Calculated properties

Formula & Space group & Theory & Remark & Result \\
\hline
Ta2NbAl9 & Fmmm & MACE-MPA-0 (machine-learned potential) & - & G$_H$ 116.5 GPa; modulus of elasticity (Hill average) 281.8 GPa; Voigt-Reuss-Hill Poisson ratio ν$_{VRH}$ 0.209; polycrystalline longitudinal elastic wave velocity v$_l$ 7.087 km/s; transverse wave speed c$_T$ in a polycrystalline solid 4.300 km/s; Debye temperature (elastic) 569.6 K \\
CsLiZrBr4Cl2 & C2 & GGA-PBEsol & - & G$_H$ 4.48 GPa; modulus of elasticity (Hill average) 11.93 GPa; Voigt-Reuss-Hill Poisson ratio ν$_{VRH}$ 0.332; polycrystalline longitudinal elastic wave velocity v$_l$ 2.324 km/s; transverse wave speed c$_T$ in a polycrystalline solid 1.165 km/s \\
ScHfN & #156 & PET-OMAD-S (machine-learned potential) & - & G$_H$ 81.47 GPa; modulus of elasticity (Hill average) 203.0 GPa; single-crystal elastic constant C11 260.7 GPa; single-crystal elastic constant C12 62.59 GPa; single-crystal elastic constant C13 68.99 GPa; single-crystal elastic constant C33 275.3 GPa \\
CaPdIn$_5$ & #123 & PET-OMat-S (machine-learned potential) & - & G$_H$ 22.67 GPa; modulus of elasticity (Hill average) 58.54 GPa; single-crystal elastic constant C11 80.36 GPa; single-crystal elastic constant C12 26.13 GPa; single-crystal elastic constant C13 31.83 GPa; single-crystal elastic constant C33 80.67 GPa \\
RuWO$_5$ & #38 & PET-MAD-S 1.6 (machine-learned potential) & - & G$_H$ 87.51 GPa; modulus of elasticity (Hill average) 228.5 GPa; Voigt-Reuss-Hill Poisson ratio ν$_{VRH}$ 0.306; polycrystalline longitudinal elastic wave velocity v$_l$ 6.828 km/s; transverse wave speed c$_T$ in a polycrystalline solid 3.612 km/s; Debye temperature (elastic) 512.5 K \\
Ca$_2$LaSe$_3$ & #71 & PET-OMAD-S (machine-learned potential) & - & G$_H$ 28.11 GPa; modulus of elasticity (Hill average) 72.13 GPa; Voigt-Reuss-Hill Poisson ratio ν$_{VRH}$ 0.283; polycrystalline longitudinal elastic wave velocity v$_l$ 4.369 km/s; transverse wave speed c$_T$ in a polycrystalline solid 2.405 km/s; Debye temperature (elastic) 269.5 K \\
W3MoS4O4 & Pm & PET-OMAD-S+D3(BJ) (machine-learned potential) & - & G$_H$ 41.87 GPa; modulus of elasticity (Hill average) 105.0 GPa; maximum zone-centre phonon frequency ω$_{max}$ of the modelled cell 621.4 1/cm; ΔE$_{mix}$ vs. Pmm2 W$_3$MoS$_8$ and Pmm2 W$_3$MoO$_8$ 48.72 meV/atom; Voigt-Reuss-Hill Poisson ratio ν$_{VRH}$ 0.254 \\
Ga$_7$P$_3$As$_2$Sb$_2$ & #160 & GGA-PBEsol & - & G$_H$ 40.96 GPa; modulus of elasticity (Hill average) 102.2 GPa; single-crystal elastic constant C11 128.1 GPa; single-crystal elastic constant C12 39.54 GPa; single-crystal elastic constant C13 32.80 GPa; single-crystal elastic constant C33 139.9 GPa \\
YBi$_3$S$_4$Se$_2$ & #6 & PET-OMAD-S+D3(BJ) (machine-learned potential) & - & G$_H$ 23.84 GPa; modulus of elasticity (Hill average) 59.74 GPa; maximum zone-centre phonon frequency ω$_{max}$ of the modelled cell 270.8 1/cm; ΔE$_{mix}$ vs. R-3m Bi$_2$S$_2$Se and R-3m Y$_2$S$_2$Se 11.45 meV/atom; Voigt-Reuss-Hill Poisson ratio ν$_{VRH}$ 0.253 \\
V5Pt3 & P-4m2 & PET-MAD-S 1.6 (machine-learned potential) & - & G$_H$ 69.14 GPa; modulus of elasticity (Hill average) 188.0 GPa; single-crystal elastic constant C11 387.9 GPa; single-crystal elastic constant C12 126.1 GPa; single-crystal elastic constant C13 149.6 GPa; single-crystal elastic constant C33 381.3 GPa \\
ordered Si$_{1.5}$Ge$_{0.5}$C$_3$ & #8 & MACE-MPA-0 (machine-learned potential) & doubtful: it relaxed to a cell whose proportions differ from the given one's by over 8% & G$_H$ 72.13 GPa; modulus of elasticity (Hill average) 190.0 GPa; maximum zone-centre phonon frequency ω$_{max}$ of the modelled cell 761.1 1/cm; Voigt-Reuss-Hill Poisson ratio ν$_{VRH}$ 0.317; empirically estimated Vickers hardness 10.89 GPa; polycrystalline longitudinal elastic wave velocity v$_l$ 8.407 km/s \\
Y$_2$AgCu & #123 & PET-MAD-S 1.6 (machine-learned potential) & - & G$_H$ 31.67 GPa; modulus of elasticity (Hill average) 82.34 GPa; single-crystal elastic constant C11 111.5 GPa; single-crystal elastic constant C12 43.80 GPa; single-crystal elastic constant C13 49.51 GPa; single-crystal elastic constant C33 108.3 GPa \\
Hf4N4At3Br & Fmm2 & rVV10 & - & G$_H$ 27.38 GPa; modulus of elasticity (Hill average) 67.94 GPa; maximum zone-centre phonon frequency ω$_{max}$ of the modelled cell 747.1 1/cm; ΔE$_{mix}$ vs. Pmmn HfNAt and Pmmn HfNBr 1.151 meV/atom; Voigt-Reuss-Hill Poisson ratio ν$_{VRH}$ 0.241 \\
Ta$_2$Nb$_4$Mo$_5$W & #139 & PET-OMAD-S (machine-learned potential) & - & G$_H$ 56.66 GPa; modulus of elasticity (Hill average) 155.9 GPa; maximum zone-centre phonon frequency ω$_{max}$ of the modelled cell 243.9 1/cm; ΔE$_{mix}$ vs. P4/mmm TaNb$_2$Mo$_3$ and P4/mmm TaNb$_2$W$_3$ -0.392 meV/atom; Voigt-Reuss-Hill Poisson ratio ν$_{VRH}$ 0.376; polycrystalline longitudinal elastic wave velocity v$_l$ 4.902 km/s \\
CuGa$_3$Bi$_2$Te$_2$ & #115 & GGA-PBEsol & - & G$_H$ 21.93 GPa; modulus of elasticity (Hill average) 57.01 GPa; single-crystal elastic constant C11 79.67 GPa; single-crystal elastic constant C12 25.06 GPa; single-crystal elastic constant C13 37.97 GPa; single-crystal elastic constant C33 65.74 GPa \\
Ti4SnN2O & P-6m2 & PET-OMat-S (machine-learned potential) & - & G$_H$ 94.14 GPa; modulus of elasticity (Hill average) 240.0 GPa; single-crystal elastic constant C11 291.6 GPa; single-crystal elastic constant C12 104.0 GPa; single-crystal elastic constant C13 129.9 GPa; single-crystal elastic constant C33 290.6 GPa \\
HfZrNbN3 & P63mc & PET-OMat-S (machine-learned potential) & - & G$_H$ 143.5 GPa; modulus of elasticity (Hill average) 364.2 GPa; single-crystal elastic constant C11 480.8 GPa; single-crystal elastic constant C12 157.1 GPa; single-crystal elastic constant C13 148.4 GPa; single-crystal elastic constant C33 493.9 GPa \\
InAl2PAs2 & I-4m2 & PET-OMat-S (machine-learned potential) & - & G$_H$ 35.00 GPa; modulus of elasticity (Hill average) 88.90 GPa; single-crystal elastic constant C11 118.9 GPa; single-crystal elastic constant C12 27.18 GPa; single-crystal elastic constant C13 48.48 GPa; single-crystal elastic constant C33 93.80 GPa \\
BaNiGe & #129 & MACE-MPA-0 (machine-learned potential) & - & G$_H$ 13.88 GPa; modulus of elasticity (Hill average) 34.55 GPa; single-crystal elastic constant C11 63.45 GPa; single-crystal elastic constant C12 -5.65 GPa; single-crystal elastic constant C13 16.10 GPa; single-crystal elastic constant C33 27.46 GPa \\
Cu$_2$SiCl$_6$ & #146 & rVV10 & - & G$_H$ 9.17 GPa; modulus of elasticity (Hill average) 24.62 GPa; single-crystal elastic constant C11 57.26 GPa; single-crystal elastic constant C12 30.02 GPa; single-crystal elastic constant C13 9.16 GPa \\
HgGa$_4$As$_4$Se & #160 & PET-OMAD-S+D3(BJ) (machine-learned potential) & - & G$_H$ 31.98 GPa; modulus of elasticity (Hill average) 82.68 GPa; single-crystal elastic constant C11 113.4 GPa; single-crystal elastic constant C12 42.19 GPa; single-crystal elastic constant C13 38.28 GPa; single-crystal elastic constant C33 135.3 GPa \\
Ti$_4$FeNi & #123 & PET-OMat-S (machine-learned potential) & - & G$_H$ 60.32 GPa; modulus of elasticity (Hill average) 158.2 GPa; single-crystal elastic constant C11 245.8 GPa; single-crystal elastic constant C12 83.04 GPa; single-crystal elastic constant C13 103.8 GPa; single-crystal elastic constant C33 190.5 GPa \\
Ca$_6$Pb$_2$NF & #225 & SevenNet-0 (machine-learned potential) & - & G$_H$ 9.99 GPa; modulus of elasticity (Hill average) 27.42 GPa; single-crystal elastic constant C11 40.10 GPa; single-crystal elastic constant C12 33.59 GPa; single-crystal elastic constant C44 20.21 GPa; Voigt-Reuss-Hill Poisson ratio ν$_{VRH}$ 0.372 \\
TaOsRh$_2$ & #123 & MACE-MPA-0 (machine-learned potential) & - & G$_H$ 160.6 GPa; modulus of elasticity (Hill average) 409.1 GPa; single-crystal elastic constant C11 451.9 GPa; single-crystal elastic constant C12 252.4 GPa; single-crystal elastic constant C13 203.9 GPa; single-crystal elastic constant C33 493.8 GPa \\
CsHgInCl$_6$ & #149 & PET-MAD-S 1.6 (machine-learned potential) & - & G$_H$ 6.09 GPa; modulus of elasticity (Hill average) 16.39 GPa; single-crystal elastic constant C11 30.27 GPa; single-crystal elastic constant C12 17.91 GPa; single-crystal elastic constant C13 12.13 GPa; single-crystal elastic constant C33 20.64 GPa \\
AlH3 & R-3c & r²SCAN & - & G$_H$ 49.61 GPa; modulus of elasticity (Hill average) 104.0 GPa; single-crystal elastic constant C11 89.50 GPa; single-crystal elastic constant C12 -14.18 GPa; single-crystal elastic constant C13 21.99 GPa; single-crystal elastic constant C33 130.4 GPa \\
TaTi$_3$C$_2$N$_2$ & #156 & PET-OMAD-S (machine-learned potential) & - & G$_H$ 153.5 GPa; modulus of elasticity (Hill average) 384.8 GPa; single-crystal elastic constant C11 450.2 GPa; single-crystal elastic constant C12 106.5 GPa; single-crystal elastic constant C13 172.0 GPa; single-crystal elastic constant C33 578.3 GPa \\
TiRh$_7$ & #225 & GFN1-xTB (tight binding) & - & G$_H$ 104.1 GPa; modulus of elasticity (Hill average) 262.1 GPa; single-crystal elastic constant C11 288.9 GPa; single-crystal elastic constant C12 127.7 GPa; single-crystal elastic constant C44 123.5 GPa; Voigt-Reuss-Hill Poisson ratio ν$_{VRH}$ 0.259 \\
WRh4 & I4/m & PET-OMat-S (machine-learned potential) & - & G$_H$ 132.3 GPa; modulus of elasticity (Hill average) 338.2 GPa; single-crystal elastic constant C11 414.7 GPa; single-crystal elastic constant C12 152.1 GPa; single-crystal elastic constant C13 195.1 GPa; single-crystal elastic constant C33 367.8 GPa \\
Pb$_2$CdSnTe$_4$ & #160 & PET-OMat-S (machine-learned potential) & - & G$_H$ 10.92 GPa; modulus of elasticity (Hill average) 29.46 GPa; single-crystal elastic constant C11 49.18 GPa; single-crystal elastic constant C12 30.12 GPa; single-crystal elastic constant C13 23.99 GPa; single-crystal elastic constant C33 41.57 GPa \\
In6N3PAs2 & P31m & PET-MAD-S 1.6 (machine-learned potential) & - & G$_H$ 33.71 GPa; modulus of elasticity (Hill average) 89.19 GPa; single-crystal elastic constant C11 131.0 GPa; single-crystal elastic constant C12 60.08 GPa; single-crystal elastic constant C13 52.60 GPa; single-crystal elastic constant C33 165.2 GPa \\
Ag$_2$SiSeTe$_2$ & #36 & PET-MAD-S 1.6 (machine-learned potential) & - & G$_H$ 9.95 GPa; modulus of elasticity (Hill average) 27.52 GPa; Voigt-Reuss-Hill Poisson ratio ν$_{VRH}$ 0.383; polycrystalline longitudinal elastic wave velocity v$_l$ 3.044 km/s; transverse wave speed c$_T$ in a polycrystalline solid 1.327 km/s; Debye temperature (elastic) 146.4 K \\